Ti3IrSi4 (space group Pm), +0.8% biaxial strain in the (001) plane by PET-OMat-S (machine-learned potential) → mean atomic volume 14.6 Å³/atom